[PET-OMat-S (machine-learned potential)] trigonal Cu₂InAlO₄ [No. 164], neutral Al_{Cu} defect, 32-atom cell, from the pure elements: defect formation energy = -0.6 eV
[SevenNet-l3i5 (machine-learned potential)] rock-salt lead telluride, neutral V_{Pb} defect, 32-atom cell, Te-rich: defect formation energy = 0.5 eV